First-principles data

At the r2SCAN meta-GGA level, near-interfacial O_i defect in an a-Al2O3/a-InGa3Zn2O8 stack (4.4 Å deep in a-InGa3Zn2O8 from interface 1, 1 In + 2 O bonded in charge state +2, 1 Ga + 1 In + 1 Zn bonded in charge state -2) (remark: one site in one model; the defect moves or rebonds away from this site; its depth differs with its charge; the same calculation in HSE06 missed its lab check) shows an effective correlation energy U (negative for negative-U behavior), charge state 0 of 0.56 eV and an effective correlation energy U (negative for negative-U behavior), charge state -1 of -0.35 eV.

At the ωB97X-D3(BJ) level, the gas-phase insertion HfI4 + SiF2 → Hf(SiF2I)I3 (remark: the bond is only partly broken in the product) shows a hafnium–iodine distance across the broken bond in the product of 2.83 Å, a Mayer bond order of the broken Hf-I bond in the product of 0.72, a distance between the newly bonded Hf and Si atoms in the product of 2.68 Å, a MBO of the newly formed Hf–Si bond in the product of 0.75, a distance between the newly bonded Si and I atoms in the product of 2.66 Å and a MBO of the newly formed Si–I bond in the product of 0.67.

According to r2SCAN+rVV10, the band of the N-H stretch of weakly hydrogen-bonded NH bonded to two Si (one mode per cell) at the reacting site before the step N-H* + N-HfCl3* → (N)2HfCl2* + HCl (earlier: HfCl4 binds at N-H and loses Cl as HCl) on (0001) surface of β-Si3N4 bearing 6.0 NH2 and 6.0 NH per square nanometer (slab model with a cell area of 1.5 nm²) (remark: such values missed their lab check in r2SCAN+rVV10; rough for a hydrogen-bonded group) has an anharmonic wavenumber estimated from a Morse potential of 3328 cm-1.

According to HSE06 hybrid DFT, F(C)-C(Si) in 4H-SiC (4H polytype, charge +2, spin 1/2, on the hexagonal site of Si and the quasi-cubic site of C, about Cs symmetry, nucleus: C with 1 C at 1.57 Å and 3 Si at 1.92 to 1.97 Å, 1.57 Å from the atom with the most spin) has an A(¹³C) principal value (smallest in magnitude) of -22.8 MHz, an intermediate-magnitude principal value of the ¹³C hyperfine tensor of -23.9 MHz, a ¹³C hyperfine tensor eigenvalue with the largest absolute value of -25.7 MHz and a core-polarization correction to the ¹³C Fermi-contact hyperfine coupling of 2.10 MHz.